First-principles data

Within HSE06 + spin-orbit coupling, electrons in perovskite BaZrS3 (Pnma) is found to have a Seebeck coefficient at 600 K (doping 1e+18 per cm³) of -624 μV/K, a Seebeck coefficient at 600 K (doping 1e+19 per cm³) of -428 μV/K, a Seebeck coefficient at 600 K (doping 1e+20 per cm³) of -241 μV/K and a Seebeck coefficient at 600 K (doping 1e+21 per cm³) of -78 μV/K.
vacancy-ordered double perovskite Cs2HfI6 was studied in HSE, where its electronic permittivity equals 3.92, its refractive index equals 1.98, its birefringence equals 0.000, its reflectance below the gap equals 0.108 and its electronic polarisability equals 45.7 Å³ per formula unit.